DFT results

MoBr<sub>4</sub> + SiCl<sub>3</sub> → MoBr<sub>3</sub> + SiBrCl<sub>3</sub> (abstraction, gas phase) by ωB97X-D3(BJ) → change in entropy from reactants to products at 298 K and 1 bar 2.2 J/(mol K), ZPE contribution to the enthalpy of reaction 2.0 kJ/mol